compound	system	method	remark	length of the O–Mo bond [Å]	O–Cu(surf) bond length [Å]	height above the topmost non-hydrogen atom of the adsorbate-free surface [Å]
uncovered (111) face of copper	O atom (in ClMoO2; bonded to Mo, and to Cu of the surface; one of 2 alike) of the adsorbed product of the step MoO2Cl2 → MoO2Cl* + Cl*, 1.14 nm⁻² coverage	r2SCAN+rVV10	the product may have lower forms	1.73	2.08	2.2